Computed values

Q: What does hybrid DFT (HSE06) give for Ti2HfCN2 [P-3m1]?
A: The electronic density of states near the Fermi level (within about 0.4 eV) is 0.266 states/eV per atom, the polycrystalline shear modulus in the Voigt-Reuss-Hill approximation is 201.3 GPa, the polycrystalline Young's modulus (Hill) is 488.4 GPa, the elastic stiffness coefficient c11 is 546.6 GPa, the elastic stiffness coefficient c12 is 147.8 GPa and the elastic stiffness coefficient c13 is 160.1 GPa.

Q: What does DFT (PBEsol) give for a neutral missing Ru atom (v(Ru)) in Nb7Ru [I4/mmm] (calculated in a cell of 32 atoms)?
A: The electronic density of states near the Fermi level (within about 0.4 eV) is 0.953 states/eV per atom.